Computed values

## IrO(hfac) adsorbed on Ir(211), hfac: hexafluoroacetylacetonate
rev-vdW-DF2 results
q_ads (Bader): -1.03 e
change in work function due to adsorption of one adsorbate per 1.82 nm²: 0.24 eV
highest unscaled harmonic adsorbate frequency ω_max: 3070 cm⁻¹

## gaseous CoS⁻, quintet, anion of: cobalt monosulfide
B2GP-PLYP-D3(BJ)//ωB97X-D3(BJ) results
remark: the triplet is spin-contaminated, so the true gap may differ much; a ground state's spin is unsure
spin-state splitting E_triplet − E_quintet (no ZPE): 0.27 eV